gas-phase protolysis Ni(acac)2 + (CH3)3CNH2 → Ni((CH3)3CNH)(acac) + Hacac, Hacac: acetylacetone (enol), acac: acetylacetonate by collision-limit rate theory on ωB97M-V//ωB97X-D3(BJ) (remark: this method missed its lab check on rates; no saddle was found, and the real rate may be far lower; a ground state's spin is unsure) -> upper bound on log₁₀(k∞/k_coll) at 100 °C -16.2, upper bound on log₁₀(k∞/k_coll) at 200 °C -12.7, upper bound on log₁₀(k∞/k_coll) at 300 °C -10.5, upper bound on log₁₀(k∞/k_coll) at 400 °C -8.9
the reaction Si3H8* → SiH3SiH2SiH2* + H* on Co/Si-terminated CoSi(100) precovered with 1.9 (Cp) per nm², 1.56 nm² cell by harmonic transition-state theory on optB88-vdW//rev-vdW-DF2 (remark: the same calculation in rev-vdW-DF2 missed its lab check on clean surfaces' barriers; an adsorbate has partly split; an adsorbed state may be short-lived; it may split as it lands) -> log10 of the forward rate coefficient in s⁻¹ at 200 °C 10.8, log10 of the forward rate coefficient in s⁻¹ at 300 °C 11.3, log10 of the forward rate coefficient in s⁻¹ at 400 °C 11.6
cubic Y2O3 in Ia-3, #206, Y-site Fe, most stable geometry for each charge state by HSE (remark: not checked against measurements) -> relaxation volume of the defect with charge +1, electron chemical potential at the VBM -14.4 Å3, ΔV_rel (q = +1, EF = EC) -9.7 Å3
low-density amorphous InGaZnO4 (4.75 g/cm³), Zn atom (neighbours O at 1.93, 1.96, 2.08 and 2.14 Å; nearest metal In at 3.08 Å; 1.91 Å from the defect) at an O vacancy (charge +2; the missing O was bonded to 1 In, 1 Ga and 2 Zn; nearest metals Zn at 1.9 Å, Ga at 2.2 Å, In at 2.6 Å, Zn at 2.7 Å and Zn at 3.0 Å) by LAK on r2SCAN geometries (remark: such values missed their lab check; a learned potential made the glass; includes a lasting rearrangement of the glass) -> ⁶⁷Zn quadrupolar coupling constant C_Q -25.6 MHz, η (EFG) 0.42
hydroxylated m-HfO2(001) surface with 7.6 nm⁻² of bridging OH, reaction O-Zr(NMe2)3* + H2O → O-Zr(NMe2)2(OH)* + HNMe2 (co-reactant's ligand exchange; following O-H* + Zr(NMe2)4 → O-Zr(NMe2)3* + HNMe2; the grafted Zr is bonded to two O and one OH of the surface), in-plane supercell area of 1.06 nm² by transition-state theory on rev-vdW-DF2//r2SCAN+rVV10 (remark: r2SCAN+rVV10 missed its lab check on barriers; a higher saddle may lie on the way; a lower path may exist; the barrier may be largely the molecule's release from another site) -> log_10 k(300 °C) for barrier crossing by the adsorbed reactant (k in s⁻¹) 7.9, log_10 k(400 °C) for barrier crossing by the adsorbed reactant (k in s⁻¹) 8.7
hydroxylated m-ZrO2(-111), OH_br density = 4.5 nm⁻² (br = bridging), reaction O-Zr(NEtMe)3* + OH → O-Zr(NEtMe)2(OH)* + NEtMe (ligand's substitution by a radical; following O-H* + Zr(NEtMe)4 → O-Zr(NEtMe)3* + HNEtMe; the grafted Zr is bonded to two O of the surface), A = 1.33 nm² per surface cell by r2SCAN+rVV10 (remark: not checked against measurements) -> E_rxn (separated products vs. separated reactants) -1.93 eV
hydroxylated SnO2(110) surface of rutile carrying 4.7 terminal plus 4.7 bridging OH per nm², surface O atom (bonded to H and Sn, and to Sn of the adsorbate; donating an H bond to O; 0.1 Å above the adsorbate-free surface's top heavy atom) beside the adsorbed product of the step (O)2Sn(NMe2)2* + H2O → (O)2Sn(NMe2)(OH)* + HNMe2 (earlier: Sn(NMe2)4 binds at O-H and loses NMe2 as HNMe2, then the grafted group loses NMe2 as HNMe2 to another O-H), at a coverage of 0.78/nm² by r2SCAN on r2SCAN+rVV10 geometries (remark: one NMe2 had taken a further hydrogen beforehand, which the equation doesn't show; the product may have lower forms) -> Bader effective charge of oxygen in the ground state -1.29 e, Bader charge on core-ionised O, counting the hole's positive charge -0.84 e
amorphous phase of In-Ga-Zn-O with 3:1:1 cation stoichiometry, Zn atom (bonded to 4 O; 2.56 Å from the defect) at interstitial H (charge +1; as a hydroxyl; nearest metals In at 2.4 Å, Zn at 2.6 Å, In at 2.6 Å, In at 2.9 Å and Ga at 3.0 Å) by LAK on r2SCAN geometries (remark: such values missed their lab check; a learned potential made the glass) -> ⁶⁷Zn quadrupolar coupling constant C_Q -15.7 MHz